Computed values

When a neutral nitrogen vacancy defect (site 4 of 4) in trigonal V2W3CN4 (space group P3m1, trigonal) (supercell of 40 atoms) is calculated with DFT-PBEsol, the DOS within ~0.4 eV of E_F is 0.318 states/eV per atom.

When a neutral H interstitial in BaSr3Zn2 (space group C2/m) (36-atom cell) is calculated with hybrid DFT (HSE06), the DOS within ~0.4 eV of E_F is 0.930 states/eV per atom.